Computed values

The (011) surface of Ba(N3)Cl [P21/m] (ending in 3 N over Cl) was studied in r2SCAN, where its E_surf equals 0.30 J m⁻². Within r²SCAN with HSE06 band edges, a V_Rb center in RbNa2BO3 [Pmmn] (in the growth limit that most favours this defect) (remark: further charges may be stable) is found to have a formation energy (charge 0, Fermi level at VBM) of 0.74 eV and a formation energy (charge -1, Fermi level at VBM) of 2.16 eV.